DFT results

| Crystal | Symmetry | System | Method | Remark | Formation energy E_f [eV] |
|---|---|---|---|---|---|
| Cd1 Mg1 S1 Se1 | No. 6 | neutral cadmium vacancy (next to 1 S and 3 Se), 32-atom cell, μi = μi(pure element) | PBEsol | - | 3.50 |
| Al1 Mg1 N1 Y2 | No. 123 | neutral magnesium-on-yttrium antisite, 40-atom cell, μi = μi(pure element) | r²SCAN+SOC | doubtful: it includes the strain energy of another functional's geometry | 1.61 |
| Cd1 Mg1 Se3 Zn1 | No. 156 | neutral selenium vacancy (next to 3 Cd and 1 Zn), 48-atom cell, μi = μi(pure element) | r2SCAN | - | 2.91 |
| C1 Hf2 Mg1 | No. 194 | neutral hafnium vacancy, 32-atom cell, μi = μi(pure element) | PET-MAD-S 1.6 (machine-learned potential) | - | 3.80 |